Computed values

Q: What does r²SCAN+rVV10 with HSE06 band edges give for a sodium substitutional on bismuth in rhombohedral Bi2Te3 (R-3m) (μ_i = μ_i(pure element) for every species) (remark: not checked against measurements)?
A: The formation energy with Fermi level in mid gap is -0.81 eV and the most stable charge with Fermi level in mid gap is -2 e.

Q: What does r²SCAN+rVV10 with HSE06 band edges give for Zn on Al's site in Al2SbAs (P-4m2) (an ordered alloy, with the pure elements as reservoirs) (remark: not checked against measurements)?
A: The formation energy with Fermi level in mid gap is 0.70 eV and the most stable charge with Fermi level in mid gap is -1 e.